DFT results

| Crystal | Space group | Theory | Result |
|---|---|---|---|
| LaCoPb₂ | Cmcm | MS-PBEl | computed bandgap 0.00 eV |
| LaAg₆Si₂ | P4/mmm | PET-OMAD-S (machine-learned potential) | atomic volume 18.0 Å3/atom |
| Bi₄SSeTe₄ | Cm | DD-RSH-CAM | computed direct band gap 0.955 eV |
| Sn₂LaTaO₆ | R-3 | HSE06 | crystal density 7.036 g/cm³; mean NN distance 2.093 angstrom; lattice parameter along the a axis 6.322 angstrom; length of lattice vector c 13.36 angstrom; average nearest-neighbor distance at the 6-coordinate Sn site 2.481 angstrom |